Computed values

* ZnAl2Te4 (zinc aluminum telluride) [No. 227]: r2SCAN energy relative to the P-42m phase 80.63 meV atom⁻¹